## Ag<sub>2</sub>GeHfO<sub>5</sub> [Pbcn]
r²SCAN results
formation energy: -1.84 eV per atom

## Ba<sub>2</sub>S<sub>5</sub>W [Pnma]
r²SCAN+rVV10 results
formation energy: -1.56 eV per atom

## Cu<sub>3</sub>Ga<sub>2</sub>Sb<sub>3</sub> [Imm2]
r²SCAN+rVV10 results
formation energy: 0.15 eV per atom

## Ba<sub>2</sub>Sn<sub>2</sub>Te [R-3m]
r²SCAN results
formation energy: -1.25 eV per atom

## MnO<sub>2</sub>Sr [P3m1]
r²SCAN+U results
formation energy: -2.39 eV per atom

## MnHfO3 [P63cm]
r²SCAN+U results
formation energy: -3.11 eV per atom

## Cu<sub>4</sub>MoO<sub>5</sub> [Cm]
r²SCAN results
formation energy: -1.11 eV per atom

## YMgAsS [P3m1]
r²SCAN+rVV10 results
formation energy: -1.66 eV per atom